## olivine MnO4P, P 2p XPS peak, reference: CoP, in space group 62
DFT-r2SCAN results
BE relative to the VBM: 131.55 eV
BE shift: 2.05 eV
core-level binding energy shift due to initial-state effects: -0.22 eV
final-state part of the XPS binding energy shift: 2.27 eV

## Cu2O7V2 (space group No. 43), V 2p XPS peak, reference: vanadium, in space group 229
DFT-r2SCAN results
BE relative to the VBM: 514.53 eV
BE shift: 2.43 eV
core-level binding energy shift due to initial-state effects: 0.94 eV
final-state part of the XPS binding energy shift: 1.49 eV